DFT results

ziesite (copper(II) pyrovanadate) / Boltzmann equation in r2SCAN+U (remark: without scattering by spins) / κ$_{lat}$ anisotropy (most conductive over least conductive direction) at T = 300 K calculated with r2SCAN+U 1.82 / lattice thermal conductivity along the least conductive direction at 300 K (r2SCAN+U) 1.28 W/(m·K) / directionally averaged κ$_L$ at 300 K (BTE, r2SCAN+U) 1.83 W/(m·K)
Sr$_2$Co(SeO$_3$)$_3$ (P$\bar{1}$, triclinic) / Boltzmann equation in r2SCAN+U (remark: without scattering by spins) / κ$_{lat}$ anisotropy (most conductive over least conductive direction) at T = 300 K calculated with r2SCAN+U 1.28 / lattice thermal conductivity along the least conductive direction at 300 K (r2SCAN+U) 1.17 W/(m·K) / directionally averaged κ$_L$ at 300 K (BTE, r2SCAN+U) 1.31 W/(m·K)
Ba$_2$Cu$_7$(AsO$_4$)$_6$ (P$\bar{1}$, triclinic) / Boltzmann equation in r2SCAN+U (remark: without scattering by spins) / κ$_{lat}$ anisotropy (most conductive over least conductive direction) at T = 300 K calculated with r2SCAN+U 1.46 / lattice thermal conductivity along the least conductive direction at 300 K (r2SCAN+U) 1.57 W/(m·K) / directionally averaged κ$_L$ at 300 K (BTE, r2SCAN+U) 1.96 W/(m·K)
MnSnF$_6$ (R$\bar{3}$, rhombohedral) / Boltzmann equation in r2SCAN+U (remark: without scattering by spins) / κ$_{lat}$ anisotropy (most conductive over least conductive direction) at T = 300 K calculated with r2SCAN+U 1.41 / lattice thermal conductivity along the least conductive direction at 300 K (r2SCAN+U) 3.18 W/(m·K) / directionally averaged κ$_L$ at 300 K (BTE, r2SCAN+U) 3.62 W/(m·K)
Mg$_2$VO$_3$ (P$\bar{3}$m1, trigonal) / Boltzmann equation in r2SCAN+U (remark: without scattering by spins) / κ$_{lat}$ anisotropy (most conductive over least conductive direction) at T = 300 K calculated with r2SCAN+U 1.36 / lattice thermal conductivity along the least conductive direction at 300 K (r2SCAN+U) 24.99 W/(m·K) / directionally averaged κ$_L$ at 300 K (BTE, r2SCAN+U) 31.06 W/(m·K)
tetragonal PbVO$_3$ / Boltzmann equation in r2SCAN+U (remark: without scattering by spins) / κ$_{lat}$ anisotropy (most conductive over least conductive direction) at T = 300 K calculated with r2SCAN+U 1.68 / lattice thermal conductivity along the least conductive direction at 300 K (r2SCAN+U) 7.83 W/(m·K) / directionally averaged κ$_L$ at 300 K (BTE, r2SCAN+U) 11.37 W/(m·K)
double perovskite La$_2$MnTiO$_6$ / Boltzmann equation in r2SCAN+U (remark: without scattering by spins) / κ$_{lat}$ anisotropy (most conductive over least conductive direction) at T = 300 K calculated with r2SCAN+U 1.37 / lattice thermal conductivity along the least conductive direction at 300 K (r2SCAN+U) 2.82 W/(m·K) / directionally averaged κ$_L$ at 300 K (BTE, r2SCAN+U) 3.44 W/(m·K)
MgVO3 (Cmcm) / Boltzmann equation in r2SCAN+U (remark: without scattering by spins) / κ$_{lat}$ anisotropy (most conductive over least conductive direction) at T = 300 K calculated with r2SCAN+U 1.36 / lattice thermal conductivity along the least conductive direction at 300 K (r2SCAN+U) 10.63 W/(m·K) / directionally averaged κ$_L$ at 300 K (BTE, r2SCAN+U) 13.00 W/(m·K)
Ba$_2$MgCoCr$_2$F$_{14}$ (C2/c, monoclinic) / Boltzmann equation in r2SCAN+U (remark: without scattering by spins) / κ$_{lat}$ anisotropy (most conductive over least conductive direction) at T = 300 K calculated with r2SCAN+U 1.48 / lattice thermal conductivity along the least conductive direction at 300 K (r2SCAN+U) 0.79 W/(m·K) / directionally averaged κ$_L$ at 300 K (BTE, r2SCAN+U) 1.03 W/(m·K)
BaFe(PO$_4$)F$_2$ (P2$_1$/c, monoclinic) / Boltzmann equation in r2SCAN+U (remark: without scattering by spins) / κ$_{lat}$ anisotropy (most conductive over least conductive direction) at T = 300 K calculated with r2SCAN+U 1.81 / lattice thermal conductivity along the least conductive direction at 300 K (r2SCAN+U) 1.39 W/(m·K) / directionally averaged κ$_L$ at 300 K (BTE, r2SCAN+U) 1.90 W/(m·K)
Sr$_2$Ni(SeO$_3$)$_3$ (P$\bar{1}$, triclinic) / Boltzmann equation in r2SCAN+U (remark: without scattering by spins) / κ$_{lat}$ anisotropy (most conductive over least conductive direction) at T = 300 K calculated with r2SCAN+U 1.27 / lattice thermal conductivity along the least conductive direction at 300 K (r2SCAN+U) 1.10 W/(m·K) / directionally averaged κ$_L$ at 300 K (BTE, r2SCAN+U) 1.23 W/(m·K)
Bi$_2$Cu$_5$B$_4$O$_{14}$ (P$\bar{1}$, triclinic) / Boltzmann equation in r2SCAN+U (remark: without scattering by spins) / κ$_{lat}$ anisotropy (most conductive over least conductive direction) at T = 300 K calculated with r2SCAN+U 1.92 / lattice thermal conductivity along the least conductive direction at 300 K (r2SCAN+U) 1.27 W/(m·K) / directionally averaged κ$_L$ at 300 K (BTE, r2SCAN+U) 1.82 W/(m·K)